Simulation summary

2H-AlN, Pd(Al), charge +2, spin 1/2, about Cs symmetry, nucleus: N with 3 Al at 1.96 Å and 1 Pd at 2.00 Å, 2.0 Å from the atom with the most spin | DFT-HSE06 | smallest-magnitude principal value of the ¹⁴N hyperfine tensor: 0.77 MHz | intermediate-magnitude principal value of the ¹⁴N hyperfine tensor: -3.03 MHz | ¹⁴N hyperfine A-tensor eigenvalue with the largest absolute value: 5.56 MHz | core-polarization correction to the ¹⁴N Fermi-contact hyperfine coupling: -0.20 MHz